DFT results

rhombohedral F (fluorine) [R-3m, rhombohedral] by LDA => CBM effective mass 1.87 m_0
cubic LaAu5 [F-43m, cubic] by vdW-DF-C09 => atomic volume 19.6 Å3/atom
trigonal HfVS3Te [P3m1, trigonal] by rev-vdW-DF2 => atomic volume 21.9 Å3/atom
tetragonal In4BiS3 [I4/mmm, tetragonal] by HSE06 => average DOS within approximately ±0.2 eV of the Fermi level 0.310 states/eV per atom